Calculated properties

HSE run on cubic diamond (C), substitutional Cl, charge -1, spin 1, about C2v symmetry, nucleus: C with 4 C at 1.53 to 1.55 Å, 2.33 Å from the atom with the most spin, mean of 2 alike finished: smallest-magnitude principal component of the carbon-13 HFC tensor = 8.41 MHz, principal ¹³C hyperfine coupling constant of intermediate magnitude = 8.73 MHz, principal ¹³C hyperfine coupling constant of largest magnitude = 11.0 MHz, core polarisation term of the ¹³C isotropic HFCC = -0.39 MHz
ωB97M-V//ωB97X-D3(BJ) run on gas-phase dissociation NbCl4(NHMe)⁻ → NbCl4 + NHMe⁻ (remark: not checked against measurements) finished: dissociation energy at 0 K = 5.11 eV
ωB97M-V/C-PCM//B3LYP-D4 run on Si-O bond cleavage in Si(OH)2F-OH by HF in aqueous solution, plus 3 explicit H2O, etchant conc. 1 M, proceeding associatively (remark: this method missed its lab check; the change with temperature is unreliable) finished: log10(k_Eyring/s⁻¹) per bond at 80 °C with 1 mol/L etchant = 4.4
rev-vdW-DF2 run on the reaction CH3C(CH2)NC(CH3)NC(CH2)CH2* → CH3C(CH)NC(CH3)NC(CH2)CH2* + H* on Cu(111) (remark: this method missed its lab check) finished: activation energy from the adsorbed reactant = 1.13 eV
r2SCAN+rVV10 run on 1L-MoS2 after adsorption of 8.6 Cl/nm², surface unit cell of 1.40 nm² (remark: a rebuilt layer, which a real surface needn't reach) finished: average Bader charge on added Cl atoms coordinated to 1 Mo = -0.42 e, r(Cl-Mo), average bond length for added Cl atoms bonded to 1 Mo = 2.292 Å
RPBE on r2SCAN geometries run on SiO2, recoiling O atom, α-quartz structure, bonded to 2 Si, 180-atom cell at 0 K, kicked about 3° off [000-1], 45° from pointing at a bonded neighbour, on a line that passes 1.2 Å from the Si atom 1.1 Å ahead, one trajectory after a recoil of 20.6 eV (remark: not checked against measurements) finished: stored energy of the relaxed damage = 9.17 eV
r²SCAN run on substitutional B on the Si site at the Si-terminated CoSi2(111)/β-Si3N4(0001) coincidence interface, 0.49 nm² of interface per solute atom, surface cell ratio 4:1, relative rotation 0°, residual Si3N4 strain -1.2% / -1.2% (remark: this method missed its lab check; an idealized interface, with no sites tried inside the Si3N4; the fracture surfaces are metastable) finished: Rice-Wang strengthening energy per solute atom (positive = strengthening, negative = embrittling), solute remaining on the CoSi2 surface = 0.43 eV, change in interfacial work of separation ΔW_sep per area, solute on the CoSi2 side after fracture = 0.14 J/m2
ωB97M(2)//PBE0-D3(BJ) run on gas-phase reaction ZrCl3(NCO) → ZrCl3 + NCO (remark: not checked against measurements) finished: bond dissociation energy at 298 K (as an enthalpy) = 488.6 kJ/mol
r²SCAN run on the bcc W(110) / 7 B atoms per nm² / bcc W(110) junction, listed from the bottom up, close-packed rows parallel (remark: this method missed its lab check; an idealized interface; the parted faces rebuild) finished: work of separation for the easiest cleavage plane = 6.18 J/m2
HSE06 on r2SCAN geometries run on Ge [Fd-3m], Ga dopant on the Ge lattice site at the Shockley partial with 90° between its line and Burgers vector, Burgers vector 1/6⟨112⟩, line along ⟨110⟩, glide plane (111), core structure: glide set, with the double-period reconstruction, one defect per 16.1 Å of line (remark: the same calculation in r2SCAN missed its lab check in Si; an electronic state is unsure) finished: E_b to the dislocation (q = -1, E_b > 0 attractive) = 0.28 eV
LAK on r2SCAN geometries run on amorphous In-Ga-Zn oxide (In:Ga:Zn = 1:3:2), O atom (bonded to 1 Ga and 2 Zn; 3.04 Å from the defect) at an O vacancy holding one H (charge -1; as H on metal; the missing O was bonded to 2 Ga and 1 Zn; nearest metals Zn at 1.2 Å, Ga at 1.8 Å, Ga at 2.2 Å, Zn at 3.1 Å and Zn at 3.6 Å) (remark: such values missed their lab check; a learned potential made the glass; metals trap two of the electrons, and in HSE06 such forms are almost never as stable as charge +1; includes a lasting rearrangement of the glass) finished: oxygen-17 quadrupolar coupling C_Q = 3.93 MHz
r2SCAN-D4//ωB97X-D3(BJ) run on NbF4(C2H4)⁺ + F + 2e⁻ channel in electron ionization of gaseous NbF5(C2H4) (remark: not checked against measurements) finished: 0 K thermochemical limit for the reaction = 12.84 eV